Simulation summary

At the Boltzmann equation in PET-MAD, on a structure that the potential relaxed and DFT didn't level, Be2Nb2O5 (space group R3m) (temperature: 300, grain: 20) shows a κ_l,avg (grain size 20 nm, 300 K, MLIP-BTE) of 13.45 W/mK.